First-principles data

Q³ α-cristobalite SiO₂(101) surface (4.9 SiOH nm⁻²), band of the antisymmetric C-H stretch of CH3 bonded to Si (6 modes per cell) at the reacting site before the step O-SiMe3* + BCl3 → O-BCl2* + SiMe3Cl (earlier: SiMe3(NMe2) binds at O-H and loses NMe2 as HNMe2), 1.6 nm² cell by rev-vdW-DF2 -> average length of the bonds undergoing the stretching vibration 1.103 Å
monoclinic HfO₂, nearest-neighbor V_{Hf}–W_{Hf} pair, net spin 1 μB at charge -1 and 0 μB at charge -2 by HSE06 hybrid DFT (remark: one charge is never the lowest (negative U); the host also self-traps holes; from an extrapolated curve; such barriers missed their lab check, and real ones can be far lower) -> classical thermal barrier for hole capture from the 1D configuration-coordinate model, starting charge state -2 0.00 eV, Marcus barrier height for hole trapping at the defect with charge -2 0.00 eV